First-principles data

With r²SCAN+rVV10, we obtain for the Ag interstitial in tetragonal Zn₆Ga₅SbSe₁₆ in No. 81 (remark: may include the filling of a band) a binding energy Eb of one inserted Ag atom of -0.22 eV.
With r²SCAN+rVV10, we obtain for the Ag interstitial in tetragonal MgHg₂CdTe₄ in No. 121 (remark: may include the filling of a band) a binding energy Eb of one inserted Ag atom of -1.26 eV.
Calculations on the Ag interstitial in tetragonal Mg₂SnSe₄ in No. 91 with r²SCAN+rVV10 (remark: in a cell of 28 atoms, may include the filling of a band) yield a binding energy Eb of one inserted Ag atom of -0.83 eV.
Calculations on interstitial Ag in Mg4In4SnTe12 in C2 with r²SCAN+rVV10 (remark: may include the filling of a band) yield a binding energy Eb of one inserted Ag atom of 0.59 eV.
Calculations on the Ag interstitial in rhombohedral BaPbF₆ in No. 148 with r2SCAN yield a binding energy Eb of one inserted Ag atom of -1.26 eV, a ΔV_rel(Ag_i) of 125.9 Å³ and a change in total magnetic moment of the cell on adding one Ag atom of 1 μ_B.
Calculations on the Ag interstitial in rhombohedral HfV(PO₄)₃ in No. 148 with r2SCAN (remark: may include the filling of a band) yield a binding energy Eb of one inserted Ag atom of 0.30 eV.
With r²SCAN+rVV10, we obtain for interstitial Ag in Mg22SnTe24 in Amm2 (remark: may include the filling of a band) a binding energy Eb of one inserted Ag atom of 0.09 eV.
With r2SCAN, we obtain for the Ag interstitial in orthorhombic TaVO₅ in No. 62 (remark: may include the filling of a band) a binding energy Eb of one inserted Ag atom of -1.22 eV.